Calculated properties

## Ti2Rh4Ni2B [I4/mmm]
vdW-DF3-opt1 results
near-Fermi-level density of states (DOS, window half-width ≈ 0.4 eV): 0.561 states/eV per atom

## CaZnHf2N4 [Cmcm], In substituting for Zn, 1 in 4
PET-OMAD-S+D3(BJ) (machine-learned potential) results
ΔE_sub: 2.45 eV

## Rb₆TeSe₅ [P31m, #157]
DFT (PBEsol) results
volume per atom: 38.7 Å3/atom

## TiTaIr₂ [P4/mmm, #123], neutral antisite Ir on the Ti sublattice, supercell size: 32 atoms, reference: pure elements
vdW-DF-cx results
remark: doubtful: it includes the strain energy of another functional's geometry
energy of formation: 0.48 eV

## Li₂SrAg₂P₂ [R3̄m, #166], (101̄1) surface plane, slab thickness = 11.0 Å
MS-B86bl results
remark: doubtful: it includes the strain energy of another functional's geometry
E_surf: 1.01 J m⁻²

## Te2Se [R3m], sheet, 2 layers
r2SCAN+D3(BJ) results
nearest-neighbor distance averaged over all atoms: 2.890 Å
height difference Δz between the highest and lowest atoms: 9.958 Å
mean spacing of neighbouring layers: 6.502 Å

## gamma-trisilicon tetranitride
GLLB-SC results
electron band mass: 0.41 m0
expt.: Si3N4 (amorphous): electron mass = 0.5 m_e (film, approximate value)

## HfSeTe [C2/m], sheet, 1 layer
HSE06+D3(BJ) results
theoretical electronic band gap: 0.54 eV

## Hf₃BSe₃ [P2₁/m, #11]
BEEF-vdW results
near-Fermi-level density of states (DOS, window half-width ≈ 0.4 eV): 0.248 states/eV per atom

## CaIrO3-type magnesium metasilicate, Ta on the Mg site, substituted fraction x = 1/12
DFT (PBEsol) results
net spin magnetization integrated over the cell: 0.995 Bohr magnetons
largest on-site spin moment: 0.472 Bohr magnetons

## B20 nickel monosilicide, Ti on the Ni site, substituted fraction x = 1/16
r2SCAN+rVV10 results
ΔE_sub: -0.30 eV

## RhAl₃ [P4₂/mnm, #136], neutral Rh vacancy, 32-site supercell, μ_Rh at the Rh-rich limit
HSE06 hybrid DFT results
remark: doubtful: it includes the strain energy of another functional's geometry
energy of formation: 3.48 eV

## Nb6FeRh [Pm-3], Ru substituting for Rh, 1 in 4
mBEEF results
remark: doubtful: the average over energy may be far from the value at the Fermi level itself, and can even change the other way
near-Fermi-level density of states (DOS, window half-width ≈ 0.4 eV): 0.774 states/eV per atom

## CsNa₅Bi₂ [P3m1, #156], (112̄0) surface plane, slab thickness = 10.9 Å
DFT (PBEsol) results
ionization potential (IP): 3.08 eV

## Ca₂Mg₃Ag [P6₃/mmc, #194], Pb on the Ag site, substituted fraction x = 1/6
r2SCAN+SOC results
near-Fermi-level density of states (DOS, window half-width ≈ 0.4 eV): 0.556 states/eV per atom

## CaGa₄O₇ [C2/c, #15], In on the Ga site (site 2 of 2), substituted fraction x = 1/8
HSE06 hybrid DFT results
remark: doubtful: it includes the strain energy of another functional's geometry
ΔE_sub: 1.56 eV

## GeAsF₅ [P1, #1]
evGW@r2SCAN results
theoretical electronic band gap: 7.60 eV

## Sn₆Ge₇Si₃ [Pm, #6], neutral Si self-interstitial, 32-atom supercell
HSE06 hybrid DFT results
theoretical energy gap between occupied and unoccupied states: 0.000 eV

## Ir4Sb3AsS4 [R3]
r2SCAN meta-GGA results
electron band mass: 0.45 m0

## TiFe₇ [Im3̄m, #229], neutral Fe vacancy (next to 8 Fe), 32-atom supercell
mBEEF results
remark: doubtful
near-Fermi-level density of states (DOS, window half-width ≈ 0.4 eV): 0.728 states/eV per atom
spin polarization P close to the Fermi level: -46.91 %
net spin magnetization integrated over the cell: 60.82 Bohr magnetons
largest on-site spin moment: 2.721 Bohr magnetons

## Mg₁₄ZrAl [Amm2, #38], Pb on the Mg site (site 5 of 7), substituted fraction x = 1/28
SevenNet-l3i5 (machine-learned potential) results
ΔE_sub: -0.06 eV

## NaH₄AsO₅ [P2₁/m, #11]
HSE06 hybrid DFT results
theoretical largest energy gap near the Fermi level: 6.050 eV
theoretical energy gap between occupied and unoccupied states: 6.050 eV

## NaAcPb₂Se₃S [Imm2, #44]
r2SCAN meta-GGA results
volume per atom: 29.0 Å3/atom

## WMo2SSe5 [Cm]
r2SCAN+D3(BJ) results
harmonic mean of the directional hole effective masses: 0.836 m0